[r²SCAN+U] tetragonal ScMnMgO4 (P43): ρ = 3.96 g cm⁻³, ΔE vs. competing phases = 39 meV/atom
[r²SCAN+U] monoclinic CrZnF4 (P2/c): ρ = 4.45 g cm⁻³, ΔE vs. competing phases = 55 meV/atom
[r²SCAN+rVV10] rhombohedral MoHgSe2 (R3m): ρ = 8.43 g cm⁻³, ΔE vs. competing phases = 20 meV/atom, energy of cohesion = 3.58 eV atom⁻¹
[r²SCAN+rVV10] tetragonal InScSe3 (I4mm): ρ = 5.25 g cm⁻³, ΔE vs. competing phases = 234 meV/atom, energy of cohesion = 4.08 eV atom⁻¹
[r²SCAN] orthorhombic TiMnN2 (Pna21): ρ = 4.45 g cm⁻³, ΔE vs. competing phases = 52 meV/atom, energy of cohesion = 5.59 eV atom⁻¹
[r²SCAN+rVV10] orthorhombic Cu3As (tricopper arsenide) (Cmcm), spin polarisation off: ρ = 8.43 g cm⁻³, energy of cohesion = 3.85 eV atom⁻¹, total density of states (TDOS) at E_F = 0.356 per eV per atom [experiment: Cu3As (domeykite, I-43d): density = 8.05 g/cm³ (294 K)]
[r²SCAN] Ba3IrO5 (Pnma): ρ = 7.08 g cm⁻³, ΔE vs. competing phases = 118 meV/atom, energy of cohesion = 5.22 eV atom⁻¹
[r²SCAN] tetragonal Zr2HfO6 (I41/amd): ρ = 5.92 g cm⁻³, ΔE vs. competing phases = 43 meV/atom, energy of cohesion = 7.58 eV atom⁻¹
[r²SCAN+rVV10] FeTe4 (P21/c): ρ = 7.10 g cm⁻³, ΔE vs. competing phases = 83 meV/atom, energy of cohesion = 2.97 eV atom⁻¹, total density of states (TDOS) at E_F = 0.47 per eV per atom
[r²SCAN] monoclinic Al3MgO (P21/m): ρ = 2.57 g cm⁻³, ΔE vs. competing phases = 278 meV/atom, energy of cohesion = 3.98 eV atom⁻¹, total density of states (TDOS) at E_F = 0.24 per eV per atom
[r²SCAN] orthorhombic Pd2TaGe3 (Cmcm): ρ = 10.47 g cm⁻³, ΔE vs. competing phases = 306 meV/atom, energy of cohesion = 4.72 eV atom⁻¹, total density of states (TDOS) at E_F = 0.45 per eV per atom
[r²SCAN] tetragonal InCr2Ti (I4/mmm): ρ = 6.84 g cm⁻³, ΔE vs. competing phases = 15 meV/atom, energy of cohesion = 3.63 eV atom⁻¹, total density of states (TDOS) at E_F = 0.28 per eV per atom
[r²SCAN] hexagonal Mn3VZr2 (P63/mmc): ρ = 6.66 g cm⁻³, ΔE vs. competing phases = 5 meV/atom, energy of cohesion = 4.45 eV atom⁻¹, total density of states (TDOS) at E_F = 0.70 per eV per atom
[r²SCAN+rVV10] orthorhombic Y2PbTe4 (Pnma), spin polarisation off: ρ = 6.25 g cm⁻³, energy of cohesion = 4.42 eV atom⁻¹
[r²SCAN] monoclinic K4BN2Cl (Pm), spin polarisation off: ρ = 2.03 g cm⁻³, energy of cohesion = 3.51 eV atom⁻¹
[r²SCAN] monoclinic Hf3O5 (C2): ρ = 10.35 g cm⁻³, ΔE vs. competing phases = 49 meV/atom, energy of cohesion = 7.68 eV atom⁻¹, total density of states (TDOS) at E_F = 0.04 per eV per atom